First-principles data

rhodium silicide (RhSi) (Pnma, orthorhombic), O_i defect by DFT-PBEsol (remark: not checked against measurements) → formation energy relative to the most stable O site in the extreme Rh-rich limit, where a native defect has zero formation energy 0.97 eV, formation energy relative to the most stable O site in the extreme Si-rich limit, where a native defect has zero formation energy 2.13 eV, formation energy above that of the most favorable O site, for chemical potentials at the middle of their allowed range 0.63 eV
a 5-layer stack of WSe2 in AbA BcB AbA BaB AbA stacking, sites lettered from the bottom, anions in capitals by r²SCAN+rVV10 (remark: not checked against measurements) → Eb per interface 22.21 meV Å⁻², electrostatic potential difference (vacuum above minus vacuum below) 0.7 mV, out-of-plane dipole moment per unit area P_2D (positive upward) 0.006 pC/m
*Al(CH3)3Br + *TiBr3 → *Al(CH3)2Br + *Ti(CH3)Br3 on Al-terminated Al3Ti(110) by harmonic transition-state theory on RPBE//rev-vdW-DF2 (remark: an adsorbate has partly split; close to its periodic image, so may depend on the cell's size; the saddle is only one stage's, and another may be higher; DFT didn't follow the whole path) → common logarithm of the rate constant of the back reaction in s⁻¹ per site, at 300 °C and unit coverages 7.6
hydroxylated (-111) surface of monoclinic ZrO2 with 4.5 bridging OH groups per nm², surface O atom (bonded to Zr, and to Zr of the adsorbate; 0.6 Å above the adsorbate-free surface's top heavy atom) beside the adsorbed product of the step (O)2Zr(NMe2)2* + H2O → (O)2Zr(NMe2)(OH)* + HNMe2 (earlier: Zr(NMe2)4 binds at O-H and loses NMe2 as HNMe2, then the grafted group loses NMe2 as HNMe2 to another O-H), at a coverage of 0.75/nm² by PBEsol ΔSCF on r²SCAN+rVV10 geometries (remark: its lab check passed, but had no case like this; the product may have lower forms) → O 1s XPS peak position on a binding-energy scale zeroed at the adsorbate-free surface's vacuum level and calibrated with one measured line 534.01 eV, O 1s core-level shift with respect to the substrate line -0.82 eV
rutile tin dioxide (P42/mnm, tetragonal), Hf_Sn defect, μi = μi(pure element) for every species by r²SCAN with HSE06 band edges (remark: not checked against measurements) → formation energy (EF = Eg/2) -5.47 eV, most stable charge state with the Fermi level at midgap 0.00 e
hydroxylated (0001) surface of wurtzite-type ZnO, bearing 5.6 bridging OH groups per square nanometre, reaction O-H* + SiMe3(NMe2) → O-SiMe3* + HNMe2 (first ligand exchange), 1.08 nm² supercell by HSE06-D3(BJ)//r²SCAN+rVV10 (remark: not checked against measurements; a more strongly bound state lies off this path; the polar slab has an unscreened field) → E_ads of the unreacted molecule (negative = bound) -0.83 eV
alpha-quartz silica, Li_i defect, total magnetic moment 1 μB for q = 0 and 0 μB for q = -1 by DD-r²SCAN (remark: one charge is never the lowest (negative U); one vibration describes it poorly; such values missed their lab check) → HR factor, q = 0, starting at the q = -1 geometry 35, effective harmonic phonon energy of the q = 0 potential energy curve in the 0/-1 configuration coordinate diagram 60 meV, HR factor, q = -1, starting at the q = 0 geometry 67, effective harmonic phonon energy of the q = -1 potential energy curve in the 0/-1 configuration coordinate diagram 39 meV, emission linewidth at 0 K for hole capture by the -1 charge state 0.59 eV
ZrO2 (Pca2₁) doped with Ti at 9.38% of the cation sublattice, fully relaxed, one Zr29Ti3O64 special quasirandom structure (SQS), single-domain, x_1 along the long axis and x_3 along P, with P referenced to fluorite by DFT (r2SCAN) (remark: not checked against measurements) → d33 -2.5 pm/V, d31 -10.7 pm/V, d32 -3.0 pm/V, d15 -9.1 pm/V, d24 9.4 pm/V, effective thin-film piezoelectric constant d33,f, clamped in plane, along c -5.47 pm/V
C54 TiSi2(001)-on-C54 TiSi2(001) contact with 3.4 × 10¹⁴ atoms cm⁻² of interfacial oxygen, stacking order from bottom to top, parallel close-packed directions, axes chosen so that a < b < c by DFT (r2SCAN) (remark: an idealized interface) → mean Bader charge of the interlayer's O atoms -1.68 e, shortest oxygen-silicon distance 1.72 Å, shortest oxygen-titanium distance 1.95 Å
Ti-doped InGaZnO4 (R3m, 4% of Ga sites, 4.9×10²⁰ cm⁻³), Ga and Zn on separate crystal planes, periodically arranged neutral dopants, cell fixed to the undoped r2SCAN one, spin-orbit interaction omitted by TASK on r²SCAN geometries (remark: not checked against measurements) → εF − εc for the undoped host with a jellium background at matched electron concentration 0.718 eV
non-crystalline In–Ga–Zn oxide with [In]:[Ga]:[Zn] = 3:1:2, O atom (bonded to 2 In and 1 Zn; to 3 In and 1 Zn without the defect; 2.55 Å from the defect) at an O vacancy holding one H (charge +1; as H on metal; the missing O was bonded to 1 In, 1 Ga and 2 Zn; nearest metals Ga at 1.7 Å, In at 2.2 Å, Zn at 2.9 Å, Zn at 3.0 Å and Zn at 3.0 Å) by DFT (r2SCAN) (remark: not checked against measurements; a learned potential made the glass; includes a lasting rearrangement of the glass; without the cell's charged background, about 0.2 eV higher per unit of positive charge; with the core hole its sign may differ) → initial-state O 1s core-level shift (CLS) from the mean O binding energy in the defect-free film -0.18 eV, defect-induced initial-state shift in the O 1s binding energy of the same atom -0.14 eV
wurtzite GaN alloyed with Mg and Mo at 12.5% and 4.17% of the cation sites, respectively, σ = 0, single SQS configuration, Ga40Mg6Mo2N48 by DFT (LDA) (remark: not checked against measurements) → static dielectric tensor component ε11 = ε22 at constant strain (3 ∥ c) 11.07, static dielectric constant parallel to c at constant strain, ε∥^S 13.01